Calculated properties

ωB97M(2)//PBE0-D3(BJ) run on gas-phase reaction Ge(OtBu)4 → Ge(OH)(OtBu)3 + Me2C=CH2 (remark: not checked against measurements) finished: enthalpy of activation, ΔH‡, at T = 298 K for one step = 230.6 kJ/mol
ωB97M-V//PBE0-D3(BJ) run on gas-phase reaction TiCp2(OiPr)2 → TiCp2(OH)(OiPr) + propene (remark: not checked against measurements) finished: enthalpy of activation, ΔH‡, at T = 298 K for one step = 256.2 kJ/mol, single-step barrier height in Gibbs free energy at 298 K and 1 bar = 255 kJ/mol, single-step barrier height in Gibbs free energy at 500 K and 1 bar = 254 kJ/mol, single-step barrier height in Gibbs free energy at 700 K and 1 bar = 253 kJ/mol
r2SCAN-D4//ωB97X-D3(BJ) run on gas-phase silylation reaction TiBr4 + SiH2Cl2 → Ti(SiHCl2)Br3 + HBr (remark: not checked against measurements) finished: enthalpy of activation at 298 K (singlet pathway, from separated reactants) = 187.4 kJ/mol
PBE0-D3(BJ)//ωB97X-D3(BJ) run on gas-phase reaction Hf(N(CH3)2)3Cp + SiH3OH → Hf(N(CH3)2)2(OSiH3)Cp + HN(CH3)2, second reactant: a molecular model of a lone silanol, in its smallest model; surface modeled: silica (remark: not checked against measurements) finished: enthalpy of activation at 298 K (singlet pathway, from separated reactants) = -28.5 kJ/mol
PW6B95-D3(BJ)//ωB97X-D3(BJ) run on gas-phase reaction Ru(cyclo[CHCHCHCHN])(EtCp) + Si(OH)4 → Ru(cyclo[CHCHCHCHN])(OSi(OH)3) + EtCpH, second reactant: a molecular model of a silanol, in a model with no Si-H; surface modeled: silica; EtCpH: 1-ethylcyclopentadiene (remark: not checked against measurements; the saddle lies below the separated products) finished: enthalpy of activation at 298 K (singlet pathway, from separated reactants) = 177.3 kJ/mol
PBE0-D3(BJ) run on the gas-phase reaction TiEt4 + H2S → TiEt3(SH) + C2H6 (remark: not checked against measurements; the barrier from the reactants' complex may be much higher) finished: one-step enthalpic barrier at 298 K, measured from the isolated reactants = 14.0 kJ/mol, activation entropy ΔS‡ at 298 K and 1 bar, elementary step, referenced to the isolated reactants = -179 J/(mol K)
PBE0-D3(BJ) run on gas-phase reaction Co(Me-amd)2 → Co(Me-amd)(CH3) + CH3NCNCH3, Me-amd: N,N'-dimethylacetamidinate (remark: the same calculation in ωB97M-V missed its lab check on main-group barriers; the saddle lies below the separated products; a ground state's spin is unsure; a bond opens before this saddle, over an unknown barrier) finished: ΔH‡ at 298 K for one step = 231.9 kJ/mol, ΔS‡(298 K, 1 bar), single step = 12 J/(mol K)
PBE0-D3(BJ) run on the gas-phase reaction GeMe4 + NH3 → GeMe3(NH2) + CH4 (remark: not checked against measurements; the barrier from the reactants' complex may be much higher) finished: one-step enthalpic barrier at 298 K, measured from the isolated reactants = 218.7 kJ/mol, activation entropy ΔS‡ at 298 K and 1 bar, elementary step, referenced to the isolated reactants = -130 J/(mol K)
ωB97M(2)//PBE0-D3(BJ) run on gas-phase reaction V(OEt)4 → V(OH)(OEt)3 + C2H4 (remark: not checked against measurements) finished: enthalpy of activation, ΔH‡, at T = 298 K for one step = 254.9 kJ/mol
rev-vdW-DF2//PBE0-D3(BJ) run on gas-phase reaction Si3H8 → SiH3SiSiH3 + H2 (remark: the same calculation in ωB97M-V missed its lab check on main-group barriers; the saddle lies below the separated products) finished: ΔH‡ at 298 K for one step = 180.0 kJ/mol
r2SCAN-D4//ωB97X-D3(BJ) run on gas-phase protolysis Pt(acac)2 + HCl → Pt(acac)Cl + Hacac, Hacac: acetylacetone (enol), acac: acetylacetonate (remark: the same calculation in ωB97M-V missed its lab check on activation energies; the saddle lies below the separated products) finished: enthalpy of activation at 298 K (singlet pathway, from separated reactants) = 96.9 kJ/mol
ωB97M-V//PBE0-D3(BJ) run on gas-phase reaction SiH3(iBu) → SiH4 + Me2C=CH2 (remark: not checked against measurements) finished: enthalpy of activation, ΔH‡, at T = 298 K for one step = 293.9 kJ/mol, single-step barrier height in Gibbs free energy at 298 K and 1 bar = 301 kJ/mol, single-step barrier height in Gibbs free energy at 500 K and 1 bar = 305 kJ/mol, single-step barrier height in Gibbs free energy at 700 K and 1 bar = 309 kJ/mol